DFT results

crystal  symmetry  method  result
RaCo2CmO5  P4/mmm  HSE06  calculated energy band gap 0.00 eV
TiHg2CsI8  P-1  r²SCAN+U+rVV10  net magnetic moment μ 0.00 μB/atom